| Compound | System | Theory | Remark | Result |
|---|---|---|---|---|
| gas-phase reaction AlMe3 + HF → AlMe2F + CH4 | - | ωB97M-V//PBE0-D3(BJ) | not checked against measurements; the reactants first form a complex; the barrier from the reactants' complex may be much higher | single-step enthalpy barrier at 298 K from separated reactants -27.7 kJ/mol; Gibbs free energy of activation at 298 K and 1 bar (one step, relative to separated reactants) 14 kJ/mol; Gibbs free energy of activation at 500 K and 1 bar (one step, relative to separated reactants) 42 kJ/mol; Gibbs free energy of activation at 700 K and 1 bar (one step, relative to separated reactants) 71 kJ/mol |
| gas-phase abstraction Ru(dmpd)2 + OH → Ru(CH3C(CH2)CHC(CH2)CH2)(dmpd) + H2O | dmpd: 2,4-dimethylpentadienyl | PW6B95-D3(BJ)//ωB97X-D3(BJ) | the same calculation in ωB97M-V missed its lab check on activation energies | ΔH‡(298 K) relative to separated reactants on the doublet surface -14.8 kJ/mol |
| the gas-phase oxygen transfer RhCl3 + N2O → RhOCl3 + N2 | - | PW6B95-D3(BJ)//ωB97X-D3(BJ) | the same calculation in ωB97M-V missed its lab check on activation energies; a ground state's spin is unsure | activation enthalpy at 298 K relative to the separated reactants on the singlet surface 105.3 kJ/mol |
| homogeneous gas reaction in which SiHCl3 and SiH3N(CH3)2 swap ligands to yield SiHCl2N(CH3)2 and SiH3Cl | - | CCSD(T)//ωB97X-D3(BJ) | not checked against measurements; part of the path wasn't followed, so the barrier may be higher | activation enthalpy at 298 K relative to the separated reactants on the singlet surface 51.1 kJ/mol |
| homogeneous gas reaction in which MoF6 and SiH2Cl2 swap ligands to yield MoHF5 and SiHCl2F | - | ωB97M-V//ωB97X-D3(BJ) | not checked against measurements | activation enthalpy at 298 K relative to the separated reactants on the singlet surface 83.5 kJ/mol |
| Ga(CH3)3 + N2H4 → Ga(NH2NH)(CH3)2 + CH4 (gas-phase protonolysis) | - | r²SCAN-D4//ωB97X-D3(BJ) | the same calculation in ωB97M-V missed its lab check on activation energies | activation enthalpy at 298 K relative to the separated reactants on the singlet surface 41.0 kJ/mol |
| gas-phase reaction GeMe3(NHEt) → GeHMe3 + HN=CHMe | - | ωB97M(2)//PBE0-D3(BJ) | not checked against measurements | one-step activation enthalpy at 298 K 307.4 kJ/mol |
| gas-phase reaction HfEt4 + NH3 → HfEt3(NH2) + C2H6 | - | CCSD(T)//PBE0-D3(BJ) | not checked against measurements; the barrier from the reactants' complex may be much higher | single-step enthalpy barrier at 298 K from separated reactants 20.5 kJ/mol |